Computed values

| Compound | Space group | Functional | Remark | Result |
|---|---|---|---|---|
| Ag3VSSe3 | R3m | GGA-PBEsol | - | hole eff. mass (directional harmonic avg.) 0.599 m₀; Voigt–Reuss–Hill shear modulus 10.57 GPa; Hill-averaged Young's modulus 28.03 GPa; elastic constant C11 38.22 GPa; elastic constant C12 17.18 GPa |
| indium lead iodide (In2PbI6) | R3 | r2SCAN+rVV10 | - | hole eff. mass (directional harmonic avg.) 2.704 m₀ |
| FrCsAgAlCl6 | F-43m | r2SCAN+rVV10+SOC | doubtful | hole eff. mass (directional harmonic avg.) 1.304 m₀ |
| magnesium lithium tin selenide (MgLi2SnSe4) | I-4 | PBEsol+D3(BJ) | - | hole eff. mass (directional harmonic avg.) 0.504 m₀ |
| ordered CsCuClI0.5Br0.5 | Amm2 | AM05 | doubtful | hole eff. mass (directional harmonic avg.) 3.156 m₀ |
| cesium indium bromide (CsIn3Br4) | Cmmm | r2SCAN+SOC | doubtful | hole eff. mass (directional harmonic avg.) 0.367 m₀ |
| potassium mercury indium selenide (KHg2InSe4) | I222 | PBEsol+D3 | - | hole eff. mass (directional harmonic avg.) 0.606 m₀ |
| ordered IrSbTe0.25Se0.75 | R3 | GGA-PBEsol | - | hole eff. mass (directional harmonic avg.) 0.350 m₀; Voigt–Reuss–Hill shear modulus 85.16 GPa; Hill-averaged Young's modulus 213.9 GPa; elastic constant C11 259.8 GPa; elastic constant C12 92.12 GPa |